1. beta-Si₃N₄, Re_Si defect, total spin moment of 0 μB in the -3 charge state and 1 μB in the -4 charge state: HISS (remark: one charge is never the lowest (negative U); an unsure charge correction; such barriers missed their lab check, and real ones can be far lower) classical barrier for electron capture at charge state -3 (configuration-coordinate diagram) 0.07 eV, Marcus activation energy for electron capture by the defect in charge state -3 0.08 eV
2. amorphous In-Zn oxide (In:Zn = 1:1), O atom (bonded to 2 In and 2 Zn at 1.97 to 2.28 Å) (the lower in coupling of 2 such), defect-free, quenched sample 1: HSE06 on r2SCAN geometries (remark: such values missed their lab check; a learned potential made the glass) NQCC C_Q for ¹⁷O -1.55 MHz
3. gaseous Ti(MeCp)I3, name: triiodo(methylcyclopentadienyl)titanium: ωB97M-V without VV10//ωB97X-D3(BJ) permanent dipole moment (PDM) 4.81 D
4. heavily In-doped 4H-SiC (P6_3mc) with 2.78% substitution on the C sublattice (1.3×10²¹ cm⁻³), neutral impurity under periodic boundary conditions, hexagonal-layer site surrounded by 4 Si, site-symmetry group 3m, cell held at the undoped r2SCAN lattice, without spin-orbit coupling: TASK on r2SCAN geometries (remark: not checked against measurements; another form is close in energy, and other methods may prefer it) calculated mean energy of the second-lowest majority-spin impurity band in the gap (above the valence band edge) 1.51 eV, calculated bottom of the second-lowest majority-spin impurity band in the gap (above the valence band edge) 1.31 eV, calculated top of the second-lowest majority-spin impurity band in the gap (above the valence band edge) 2.22 eV, filling of the second-lowest majority-spin impurity band in the gap 97 %, share on In of the second-lowest majority-spin impurity band in the gap 32 %, percentage of the second-lowest-energy majority-spin dopant-induced gap band residing on atoms next to indium 25 %
5. initially bare NiSi(010), in the setting Pnma, whose b is the shortest axis, after adsorbing 28.3 H per nm², removal of one surface atom as SiH4(g), 1.13 nm² cell: RPBE//r2SCAN+rVV10 (remark: not checked against measurements; a rebuilt layer, which a real surface needn't reach; an upper bound; the starting surface has a lower form) ΔE_rem (minimum over sites found, any ligands supplied by the surface) 0.26 eV
6. rearranged form of bare β-Ga2O3(010), after replacing 2.9 O per nm² by S, lateral cell area of 1.37 nm²: r2SCAN+rVV10 highest occupied energy level in the top half of the slab with respect to vacuum -6.94 eV, E_LUMO − E_vac for the upper half of the slab -4.49 eV
7. OH-terminated amorphous HfO₂ (6.7 OH nm⁻²), Cl atom (bonded to Mo; one of 2 alike) of intact adsorbed MoOCl4, surface concentration Γ = 0.84 nm⁻²: r2SCAN ΔSCF on r2SCAN+rVV10 geometries (remark: not checked against measurements; one small patch, and a learned potential made the glass; at best metastable, as a reacted form is lower; a bond of the surface opens) Cl 2p3/2 initial-state shift vs. Mo-bound Cl in MoOCl₄(g) -1.40 eV
8. gaseous SnCl3(OMe), name: trichloro(methoxo)tin: r2SCAN-D4//ωB97X-D3(BJ) (remark: not checked against measurements) ionization energy without geometry relaxation 10.45 eV, adiabatic ionization energy 9.74 eV, electron affinity at the fixed neutral geometry 0.98 eV, adiabatic electron affinity (AEA) 2.37 eV, anion vertical detachment energy 3.40 eV
9. Mo, diffusion of the Ni_Mo-Vac_Mo complex, path: the lowest for long-range travel: RPBE (remark: the same calculation in PBEsol missed its lab check) activation volume for migration (positive when the barrier increases with pressure) -0.4 Å³, rate of change of the diffusion barrier with equibiaxial tensile strain in the (110) plane, lowest value over orientations -39 meV/%, maximum ∂Em/∂ε_biax over orientations, (110) plane, tensile strain positive 38 meV/%, lower limit over orientations of the slope of hopping barrier versus tensile strain, uniaxial loading along [100] -14 meV/%, maximum strain derivative of the migration barrier over orientations, uniaxial stress along [100] (tensile strain positive) 11 meV/%
10. Ru(0001), with a full layer of H in fcc hollows, C atom (in C2H5O; bonded to 2 H, O and C) of reacted MeCHO (turned into C2H5O (with H from the slab, on Ru)), coverage 0.99 per nm²: RPBE ΔSCF on r2SCAN+rVV10 geometries (remark: not checked against measurements; other products may be lower) core-level C 1s binding-energy shift (relative to C bonded to H, O and C in gaseous MeCHO, after adding the adsorbate-free surface's work function) -2.99 eV
11. Si, Vac_Si-Oᵢ associate, charge-state-specific ground-state geometry: HSE ΔEf (q = 0) at a hydrostatic volume change ΔV/V0 = -1.5% -156 meV, ΔEf (q = 0) at a hydrostatic volume change ΔV/V0 = +1.5% 132 meV, change in defect formation energy at -2% biaxial strain in the (001) plane, most favorable orientation, charge state 0 -787 meV, change in defect formation energy at +2% biaxial strain in the (001) plane, most favorable orientation, charge state 0 -11 meV, strain-induced shift in formation energy for the lowest-energy defect orientation, uniaxial stress along [110], -1% strain, q = 0 -186 meV, strain-induced shift in formation energy for the lowest-energy defect orientation, uniaxial stress along [110], +1% strain, q = 0 -1 meV
12. one Hf atom on free-standing monolayer 1T-PtSe2 with one Pt vacancy, where it lands from below: r2SCAN+rVV10 (remark: the atom pulls one of the sheet's from its place) q_Bader(Hf) 2.02 e, Hirshfeld-partitioned spin magnetization on Hf 0.00 Bohr magnetons, net spin moment 0 Bohr magnetons, shortest Hf-Se distance 2.62 Å
13. the first transition state in the aqueous cleavage of the Ga-N bond of Ga(OH)2(H2O)-NHGa(OH)2(H2O) (a cluster model of GaN) by F⁻, 3 further explicit waters, etchant at 1 mol/L, a path on which the metal first binds the new group; at this point: Ga-F forms: ωB97M-V/SMD//B3LYP-D4 Wiberg bond order between the central Ga and the leaving N 0.54, IAO charge on the central Ga atom 1.34 e, charge of the departing N atom in the intrinsic atomic orbital basis -0.96 e, Ga-F WBO (bond being formed) 0.15
14. isolated neutral Ar–Cu diatomic system, lowest state found, referenced to the free atoms: scalar-relativistic ωB97M-V (remark: not checked against measurements) interaction energy ΔE_int at 0.2 Å 9823.8 eV, interaction energy ΔE_int at 0.25 Å 6100.6 eV, interaction energy ΔE_int at 0.3 Å 3927.9 eV, interaction energy ΔE_int at 0.35 Å 2637.6 eV, interaction energy ΔE_int at 0.4 Å 1850.4 eV, interaction energy ΔE_int at 0.45 Å 1349.5 eV
15. GaN, Ga_N defect, charge +1, spin 3/2, about C3v symmetry, nucleus: Ga with 4 N at 1.92 to 1.95 Å, 4.99 Å from the atom with the most spin, mean of 6 alike: HSE nuclear quadrupole coupling constant (NQCC) of gallium-69 -7.83 MHz, asymmetry parameter η 0.35, local spin population from Voronoi analysis 0.008 electrons, net s-electron spin within the atom's projector augmented-wave sphere 0.002 electrons, Np↑ − Np↓ in the atom's PAW sphere 0.004 electrons, d-orbital spin population in the atom's PAW sphere 0.002 electrons
16. B3-type GaN with cation-site occupancies of 4.17% Ca and 2.08% Ta, cell and ions relaxed to zero stress, single Ga₄₅Ca₂TaN₄₈ SQS cell: GGA-PBEsol (remark: not checked against measurements) cell parameter a 4.535 Å
17. amorphous multicomponent oxide with In, Ga and Zn cations in a mole ratio of 1:3:2, Zn atom (bonded to 4 O; 3.27 Å from the defect) at interstitial H (charge -1; as a hydroxyl; nearest metals Ga at 2.4 Å, Zn at 2.6 Å, In at 3.0 Å, Ga at 3.1 Å and Zn at 3.3 Å): r²SCAN (remark: not checked against measurements; a learned potential made the glass; metals trap two of the electrons, and in HSE06 such forms are almost never as stable as charge +1; includes a lasting rearrangement of the glass; without the cell's charged background, about 0.2 eV higher per unit of positive charge; with the core hole its sign may differ) Zn 1s BE shift (initial state only) vs. mean Zn BE of the defect-free film -0.05 eV, Zn 1s binding energy shift in the initial-state approximation, relative to the same atom without the defect 0.01 eV
18. bare Si0.5Ge0.5(100), with buckled dimers (p(2×2)) versus amorphous SiO2 with 4.1 OH per nm², initial uptake of SiCl4 with no inhibitor, precursor at 10 Pa: transition-state theory on r2SCAN+rVV10 (no better than guessing on published processes) (remark: this method missed its lab check on sticking probabilities; first steps on ideal surfaces, not a film's selectivity; one patch of a glass that a learned potential made; the limits are for a further step that takes 1 s or no time; the reference surface relaxed to a lower form; the slab has a lower form; this approach missed its lab check on selectivity; uptake on bare SiGe is rough) lower bound on log10 S at 600 °C (S being the uptake rate on bare SiGe divided by that on SiO₂) 2.6, high end of the range of log10 uptake rate ratios for bare SiGe over SiO₂ at 600 °C 4.2
19. InGaZnO₄ (amorphous, quench rate = 3 K/ps), Ga atom (bonded to 4 O; 3.55 Å from the defect) at interstitial H (charge +1; as a hydroxyl; nearest metals Zn at 2.4 Å, In at 2.6 Å, In at 2.7 Å, Zn at 2.9 Å and Zn at 3.0 Å): LAK on r2SCAN geometries (remark: such values missed their lab check; a learned potential made the glass) ⁷¹Ga quadrupolar coupling constant C_Q -17.0 MHz
20. aqueous cleavage of the Ge-N bond of Ge(OH)3-NHGeH3 (a cluster model of germanium oxynitride) by HF with H3O⁺, 3 additional explicit water molecules, 1 M preassociated etchant, associative pathway: PBE0-D3(BJ)/SMD//B3LYP-D4 (remark: this method missed its lab check) largest free energy barrier at 25 °C measured from the reactants or any preceding minimum 54.7 kJ/mol, log10 of the per-bond transition state theory rate in s⁻¹ at 25 °C with 1 M preformed etchant complex 3.2
21. MgO, As_O defect, neutral charge state with 1 unpaired electron: HSE06 (partly with r2SCAN force constants) + T-matrix (remark: not checked against measurements; leaves out scattering by the defect's spin or reorientation) resonant frequency of phonon–defect scattering 4.5 THz
22. asymmetric 43.2° grain boundary (5 -8 4)/(-10 -2 1) (Σ35) in bcc W: LAK + Landauer transport (remark: the same calculation in r2SCAN missed its lab check) area-specific resistance 1.79 fΩ m², R̄ (incident from (5 8̄ 4) grain) 56.0 %, R̄ (incident from (1̄0 2̄ 1) grain) 58.6 %, Landauer conductance per unit cross-sectional area 0.3201 ×10¹⁵ S/m²
23. BaPb3 (R-3m), r2SCAN structure: PBEsol + Boltzmann transport with a constant mean free path (remark: the same calculation in r2SCAN missed its lab check; so anisotropic that a polycrystal's value can lie far from the mean) apparent charge-carrier density from the modulus of the mean Hall constant at 295 K 1.20 ×10²² cm⁻³, μH(295 K) per nm of mean free path 2.44 cm²/(V s)
24. aqueous-phase reaction of OH⁻ with SiH₂(OH)-SiH₂F (Si cluster model) that breaks the Si-Si bond, microsolvated by 3 extra waters, 1 mol/L etchant, associative route: r2SCAN-D4/SMD//B3LYP-D4 (remark: this method missed its lab check; the change with temperature is unreliable) log10 of the reaction rate per bond in 1/s from the Eyring equation at 80 °C with 1 M etchant 5.9